Computed values

NbPt (space group P4/mmm) | BLYP | calculated band gap 0.00 eV [observed: NbPt (phase not stated): band gap = 0 eV (a metal, no gap)]
GaIn3P2Sb2 (space group C2) | r²SCAN (remark: without LO-TO splitting) | highest zone-center phonon 331 cm-1
Ba3NbO9Sn2 (space group P-3m1) | MACE-MPA-0 (machine-learned potential) (remark: without LO-TO splitting) | highest zone-center phonon 562 cm-1
BeZn3Te4 (space group R3m) | GGA-PBEsol (remark: without LO-TO splitting) | highest zone-center phonon 467 cm-1